Relaxed structures from a DFT study of the gas-phase protolysis TaF4I + HI → TaF3I2 + HF

They can include metastable forms and fragments. Learned potentials proposed many of the starting structures.

The reactants' complex (4 F, 1 H, 2 I and 1 Ta atoms, singlet), relaxed in ωB97X-D3(BJ):
8
pbc="F F F"
Ta -0.288 -0.206 0.565
F -0.734 1.49 -0.11
F -1.52 -0.942 -0.645
F 1.258 0.565 1.304
F 0.619 -1.852 0.547
I -1.728 -0.361 2.732
I 1.437 -0.083 -1.978
H 0.956 1.389 -2.414
